Calculations on C on O's site next to Mg on Hf's site in monoclinic HfO2 (P21/c) (charge +1, spin 1/2, on the O site with 3 Hf at a mean 2.08 Å, about C1 symmetry, nucleus: O with 4 Hf at 2.12 to 2.27 Å and 1 O at 2.42 Å, 2.47 Å from the atom with the most spin) with r2SCAN on HSE06 geometries (remark: in a test radical the isotropic part was over 25% off the all-electron value) yield a ¹⁷O isotropic hyperfine coupling constant of -11.7 MHz and an A_dip(¹⁷O) (A∥ = A_iso + 2A_dip) of -3.13 MHz.
With HSE06, we obtain for a complex of Si on the Al site and Ca on the Al site (Si_Al–Ca_Al) in sapphire (Al2O3) (charge +2, spin 1, about C1 symmetry, nucleus: O with 3 Al at 1.86 to 1.94 Å, 1 O at 2.13 Å and 1 Ca at 2.14 Å, 5.82 Å from the atom with the most spin) a ¹⁷O isotropic hyperfine coupling constant of -33.9 MHz, an A_dip(¹⁷O) (A∥ = A_iso + 2A_dip) of -35.8 MHz, a ¹⁷O nuclear quadrupole coupling e²Qq/h of -6.70 MHz, an EFG asymmetry parameter η of 0.29, a net spin within the atom's Voronoi cell of 0.428 electrons and a N_s↑ − N_s↓ in the atom's PAW sphere of 0.011 electrons.
With r2SCAN on HSE06 geometries, we obtain for Pb on the Zr site (Pb_Zr) in m-O2Zr (charge +1, spin 1/2, about C1 symmetry, nucleus: O with 3 Zr at 2.12 to 2.17 Å and 1 O at 2.31 Å, 2.31 Å from the atom with the most spin) (remark: in a test radical the isotropic part was over 25% off the all-electron value) a ¹⁷O isotropic hyperfine coupling constant of -69.6 MHz and an A_dip(¹⁷O) (A∥ = A_iso + 2A_dip) of -60.7 MHz.